MoWO4Cl4 [Pm] was studied in r2SCAN (remark: doubtful: it includes the strain energy of another functional's geometry), where its energy of formation equals -1.71 eV/atom.
BaCaSn2Te4 [P2/m] was studied in PBEsol, where its energy of formation equals -0.94 eV/atom.
Within optB86b-vdW, CGe2Si5 [R3m] (remark: doubtful: it includes the strain energy of another functional's geometry) is found to have an energy of formation of 0.26 eV/atom.
Within HSE06, ScRuGa [Cmcm] is found to have an energy of formation of -0.73 eV/atom.
Within r2SCAN, Cd6PtAg [Amm2] is found to have an energy of formation of -0.16 eV/atom.
BaScCu2Si2 [P-3m1] was studied in PBEsol, where its energy of formation equals -0.55 eV/atom.
MgSc2Te4 [R-3m] was studied in PET-MAD-S 1.6+D3(BJ) (machine-learned potential), where its energy of formation equals -1.29 eV/atom.
Within GAM, SrSbO2Cl [Cmcm] is found to have an energy of formation of -1.96 eV/atom.